DFT results

r²SCAN+rVV10 gives one CH4 molecule in a-SiN:H ([H] = 20 at.%, cell composition Si44N62H26) (at one cell's bottleneck, in a ring of 9 Si and 9 N atoms, centred 1.23 Å from the nearest atom of the undisturbed glass, closest contact H to H 1.59 Å, at the transition state) (remark: the glass is a bond-switching model) a highest harmonic frequency from the guest-only partial Hessian of 3490 cm-1, a rigid-host harmonic frequency ω of guest mode 2 (in descending order of frequency) of 3240 cm-1, a 3rd highest harmonic frequency of the guest (host atoms fixed) of 3200 cm-1, a guest harm. vib. freq. (4th highest, glass fixed) of 3040 cm-1, a guest harm. vib. freq. (5th highest, glass fixed) of 1580 cm-1 and a guest harm. vib. freq. (6th highest, glass fixed) of 1510 cm-1.